Simulation summary

compound, symmetry, case, functional, result, measured
Li3Ni5FeO9, No. 12, -, r2SCAN+U, atomic volume 8.7 Å³/atom, -
LuSeCl, No. 11, -, GGA-PBE, atomic volume 33.7 Å³/atom, -
CsMgSb, No. 194, -, a fit to the RPA's screening (on r2SCAN's bands), inverse screening length 1.04 Å⁻¹, -
kagome potassium vanadium antimonide, -, compare: mixture, LDA, volume in the local-density approximation 24.21 Å³/atom; LDA formation energy -0.245 eV per atom; highest LDA on-site magnetic moment 0.00 Bohr magnetons, -
BaTb2NiO5, Immm, -, r²SCAN, mass per unit volume 7.98 g/cm^3; E_hull (compound itself excluded from the hull) 1 meV per atom, -
MgAl2Te4, No. 82, -, r2SCAN+rVV10, net magnetic moment μ 0.00 μB per atom, -
CsCuTe, No. 194, -, r2SCAN+rVV10, net magnetic moment μ 0.00 μB per atom, -
Li2NiUO4, No. 44, -, r2SCAN+U, atomic volume 10.7 Å³/atom, -
CdPdF4, No. 140, temperature: 300, Boltzmann equation in r2SCAN, "κ_l,avg at room temperature (r²SCAN) 4.6 W m-1 K-1", -
SrGa2 (strontium digallide), No. 191, -, "r2SCAN, from the optical spectrum", "ω_p,intra 3.90 eV", -
LiBiTe2, P-3m1, -, rev-vdW-DF2, net magnetic moment μ 0.00 μB per atom, -
TlBa2VO6, Fm-3m, -, r²SCAN, E_form -2.40 eV per atom, -
rock salt zirconium(III) nitride, -, -, time-dependent LDA, energy loss at the strongest EEL peak by time-dependent density functional theory 21.8 eV, -
K2Sn2O3, No. 166, -, r²SCAN, E_form -1.52 eV per atom, -
KC2N3 (potassium dicyanamide), No. 12, -, HSE06+D3, calculated minimum direct energy gap 4.48 eV; mass per unit volume 2.23 g/cm^3, -
ICl, Cmcm, -, rev-vdW-DF2, E_form -0.23 eV per atom, ICl (P21/c): formation enthalpy = -8 kcal/mol (298 K)
β-barium tetraborate, -, -, r2SCAN+rVV10, atomic volume 8.8 Å³/atom, -
PdZr2S4, No. 6, -, vdW-DF3-opt2, net magnetic moment μ 0.00 μB per atom, -
CaAuSi, No. 194, -, r2SCAN+rVV10, mass per unit volume 6.79 g/cm^3; E_hull (compound itself excluded from the hull) 51 meV per atom; cohesive energy of the solid 4.31 eV per atom; DOS(E_F) 0.43 per eV per atom, -
Ti4SnN3, No. 194, -, r²SCAN, E_form -1.55 eV per atom, -
Nb3Ga2, P4/mbm, -, "r2SCAN, for the best-conducting or the mean polarisation", energy of the first plasmon for the polarisation of highest conductivity or averaged over polarisations 19.08 eV, -
SrZnSiSe4, No. 40, -, r²SCAN, atomic volume 26.6 Å³/atom, -
B2 YAu, No. 221, -, r²SCAN, fraction of incident solar radiation absorbed by a flat surface 38 %; LSPR quality factor −ε′/ε″ (λ = 633 nm) 0.52; reflectance (633 nm) 48 %; daylight transmittance at a film thickness of 10 nm 53 %, -
MgBeCl4, No. 63, -, time-dependent LDA, energy loss at the strongest EEL peak by time-dependent density functional theory 20.8 eV, -